Calculated properties

monoclinic ordered Sn0.5Ge0.5 (space group Cm), neutral vacant germanium site (VGe) (next to 2 Ge and 2 Sn), in the tin-rich limit, using a cell of 36 atoms by DFT (PBEsol) => defect formation enthalpy ΔHf 1.29 eV
W-Pt-Ni compound WPt2Ni, (100) slab, film thickness ca. 10 Å, Miller indices {110} in the underlying tetragonal lattice, Co substitution at the outermost Ni positions by DFT (PBEsol) => vacuum work function 5.35 eV
hexagonal Zr-Co-Cu compound Zr3Co2Cu3 (space group P-62m) by DFT (PBEsol) => lowest Γ-point phonon frequency excluding acoustic modes (imaginary reported as negative) 95.23 cm⁻¹
AgAuS (space group P21/m), As substituting for S, 1 in 12 by r2SCAN+D3(BJ) => a 4.068 Å, unit-cell edge length b 5.996 Å, c-axis length 5.791 Å, average distance from the dopant site to its 4 nearest neighbors 2.504 Å, relative change in volume per atom -1.086 %